Calculated properties

amorphous WO3, reaction W-O + H2O → W-OH + H-O of one molecule with one W-O bond, at one 1.69 Å bond picked as typical, with the attacked W bonded to 5 O, and the leaving O to 1 W, before the molecule comes
functional: r2SCAN+rVV10
remark: a learned potential made the glass; its cells are open ones, with large voids
partial charge of the attacked tungsten from Bader analysis: 2.98 e
Bader charge on the leaving O atom: -0.78 e